Calculated properties

Compound & Method & Energy from the start [eV] \\
\hline
HfO2: the (−111) surface of monoclinic HfO2 with 2 F and 2 H added, and 1 O removed, structure 44a485 & PBEsol & -2.65 \\
Si: the Si(001) surface with 1 C, 3 O and 2 H added, structure c2b8c0 & PBEsol & -5.45 \\